low-density amorphous InGaZnO4 (5.53 g/cm³), O atom (bonded to 2 In and 1 Ga; 3.83 Å from the defect) at an O vacancy (charge +2; the missing O was bonded to 2 In, 1 Ga and 1 Zn; nearest metals Ga at 2.0 Å, Zn at 2.0 Å, In at 2.2 Å, In at 2.7 Å and In at 2.8 Å) by LAK on r2SCAN geometries (remark: such values missed their lab check; a learned potential made the glass) → quadrupole coupling C_Q of ¹⁷O 4.18 MHz
amorphous In-Ga-Zn oxide (In:Ga:Zn = 2:1:1), O atom (bonded to 2 In and 1 Ga at 1.82 to 2.23 Å), defect-free, quenched sample 1 by HSE06 on r2SCAN geometries (remark: such values missed their lab check; a learned potential made the glass) → quadrupole coupling C_Q of ¹⁷O 4.66 MHz
amorphous In-Ga-Zn oxide (In:Ga:Zn = 5:1:6), O atom (bonded to 1 In and 3 Zn; 3.22 Å from the defect) at an O vacancy holding one H (charge +1; as H on metal; the missing O was bonded to 1 In, 1 Ga and 1 Zn; nearest metals Ga at 1.8 Å, In at 2.0 Å, Zn at 2.8 Å, In at 3.4 Å and Zn at 3.7 Å) by LAK on r2SCAN geometries (remark: such values missed their lab check; a learned potential made the glass) → quadrupole coupling C_Q of ¹⁷O -2.37 MHz
amorphous indium gallium zinc oxide with an atomic ratio of In:Ga:Zn = 1:2:1, O atom (bonded to 1 In and 2 Ga; 2.87 Å from the defect) at an O vacancy holding one H (charge -1; as H on metal; the missing O was bonded to 1 In and 2 Ga; nearest metals In at 1.6 Å, Ga at 1.7 Å, Ga at 2.0 Å, Zn at 3.4 Å and In at 3.8 Å) by r2SCAN (remark: such values missed their lab check; a learned potential made the glass; metals trap two of the electrons, and in HSE06 such forms are almost never as stable as charge +1) → quadrupole coupling C_Q of ¹⁷O 5.50 MHz, field-gradient asymmetry η 0.29
amorphous In-Ga-Zn oxide (In:Ga:Zn = 2:1:2), O atom (bonded to 1 In, 2 Ga and 1 Zn; 3.22 Å from the defect) at an O vacancy (charge 0; the missing O was bonded to 1 In, 1 Ga and 2 Zn; nearest metals Zn at 1.5 Å, Ga at 1.7 Å, In at 1.9 Å, Zn at 2.6 Å and Zn at 3.6 Å) by r2SCAN (remark: such values missed their lab check; a learned potential made the glass) → quadrupole coupling C_Q of ¹⁷O -3.12 MHz, field-gradient asymmetry η 0.49
amorphous indium gallium zinc oxide with an atomic ratio of In:Ga:Zn = 5:1:3, O atom (bonded to 3 In and 1 Zn at 1.93 to 2.26 Å), pristine structure from quench run 4 by LAK on r2SCAN geometries (remark: such values missed their lab check; a learned potential made the glass) → quadrupole coupling C_Q of ¹⁷O 2.36 MHz
amorphous indium-gallium oxide (3:1 In:Ga), O atom (bonded to 3 In; 3.08 Å from the defect) at interstitial H (charge -1; as a hydroxyl; nearest metals Ga at 2.5 Å, In at 2.6 Å, In at 2.9 Å, Ga at 3.0 Å and In at 3.1 Å) by HSE06 on r2SCAN geometries (remark: such values missed their lab check; a learned potential made the glass; metals trap two of the electrons, and in HSE06 such forms are almost never as stable as charge +1) → quadrupole coupling C_Q of ¹⁷O 4.04 MHz
amorphous indium gallium zinc oxide with an atomic ratio of In:Ga:Zn = 1:4:1, O atom (bonded to 1 In and 2 Ga; 2.81 Å from the defect) at interstitial H (charge +1; as a hydroxyl; nearest metals Ga at 2.5 Å, In at 2.7 Å, Ga at 2.8 Å, In at 3.1 Å and Ga at 3.2 Å) by r2SCAN (remark: such values missed their lab check; a learned potential made the glass) → quadrupole coupling C_Q of ¹⁷O 6.03 MHz, field-gradient asymmetry η 0.28